First-principles data

Crystal & Case & Functional & Remark & Segregation energy from a substitutional site in bulk Ru (negative if bound) (most stable site) [eV] \\
\hline
W solute at the (20$\bar{2}$1)[1$\bar{2}$10] symmetrical tilt grain boundary in hcp Ru & solute concentration at the boundary of 1 atom/0.72 nm² & PBEsol & the same calculation in r2SCAN missed its lab check & -0.24 \\